When chalcopyrite AgAlS2 (I-42d) is calculated with r²SCAN, the Al–S nearest-neighbor distance is 2.26 Å and the Ag–S nearest-neighbor distance is 2.57 Å.
We ran r2SCAN+rVV10 on 12R-plumbous iodide and found that its Pb–I nearest-neighbor distance is 3.24 Å.
When ScVTe2O8 (P21/c) is calculated with r2SCAN+rVV10, the V–O nearest-neighbor distance is 1.62 Å, the Te–O nearest-neighbor distance is 1.86 Å and the Sc–O nearest-neighbor distance is 2.00 Å.
We ran r²SCAN on SnMn2S4 (Cmmm) and found that its Sn–S nearest-neighbor distance is 2.55 Å and its Mn–S nearest-neighbor distance is 2.60 Å.
We ran r²SCAN on CuMgAs (P4/nmm) and found that its Cu–As nearest-neighbor distance is 2.54 Å and its Mg–As nearest-neighbor distance is 2.67 Å.
When C7H14Ag2N4S2 (P-1) is calculated with r2SCAN+rVV10, the N–H nearest-neighbor distance is 1.02 Å, the C–H nearest-neighbor distance is 1.09 Å, the C–N nearest-neighbor distance is 1.17 Å, the C–S nearest-neighbor distance is 1.64 Å and the Ag–N nearest-neighbor distance is 2.14 Å.
We ran r²SCAN on M'-lutetium orthotantalate (P2/c) and found that its Ta–O nearest-neighbor distance is 1.87 Å and its Lu–O nearest-neighbor distance is 2.23 Å.
We ran r²SCAN on Ti2AlO (P63/mmc) and found that its Ti–O nearest-neighbor distance is 2.13 Å and its Ti–Al nearest-neighbor distance is 2.77 Å.
We ran r²SCAN on Nb2Hf2C3 (C2/m) and found that its Nb–C nearest-neighbor distance is 2.18 Å and its Hf–C nearest-neighbor distance is 2.25 Å.
When Ti2Te3S (Pm) is calculated with r2SCAN+rVV10, the Ti–S nearest-neighbor distance is 2.41 Å and the Ti–Te nearest-neighbor distance is 2.75 Å.
We ran r²SCAN on diruthenium phosphide (Pnma) and found that its Ru–P nearest-neighbor distance is 2.26 Å.
We ran r2SCAN+rVV10 on Bi2S6O21 (P-1) and found that its S–O nearest-neighbor distance is 1.42 Å and its Bi–O nearest-neighbor distance is 2.39 Å.
When Ba2AlS4 (P-1) is calculated with r2SCAN+rVV10, the smallest sulfur–sulfur separation d_min is 2.10 Å, the Al–S nearest-neighbor distance is 2.20 Å and the Ba–S nearest-neighbor distance is 3.11 Å.
We ran r²SCAN on tricalcium dinitride (Ia-3) and found that its Ca–N nearest-neighbor distance is 2.44 Å.
We ran r²SCAN on Rh2LaB2C (I4/mmm) and found that its B–C nearest-neighbor distance is 1.50 Å, its Rh–B nearest-neighbor distance is 2.22 Å and its La–C nearest-neighbor distance is 2.75 Å.
When rhombohedral nickel sulphide is calculated with r²SCAN, the Ni–S nearest-neighbor distance is 2.26 Å.